Calculated properties

DFT (PBEsol) run on La2MnTiO6 (space group P4/mmm) finished: density of states within about 0.2 eV of the Fermi level = 0.311 states/eV per atom, spin polarisation near the Fermi level = -41.34 %
DFT (PBEsol) run on TiGeO4 (space group Pnc2) finished: volume = 10 Å³/atom
vdW-DF-cx run on ferroelectric lithium niobate (remark: doubtful: it includes the strain energy of another functional's geometry) finished: energy relative to the C2/m structure = -60.85 meV/atom
MACE-MPA-0 (machine-learned potential) run on RbLaSn2O6 (space group P4/mmm) finished: bulk modulus = 141 GPa
DFT (PBEsol) run on MgTiO3 (magnesium titanate) (space group C2/m), +2% biaxial strain parallel to (001) finished: mean electron effective mass = 4.67 m_e
DFT (PBE) run on PbTi2SnO6 (space group R32) finished: volume = 12 Å³/atom
DFT (PBE) run on SnC2O6 (space group C222) finished: volume = 12 Å³/atom
DFT (PBE) run on K2IrMoO6 (space group P4/mmm) finished: volume = 12 Å³/atom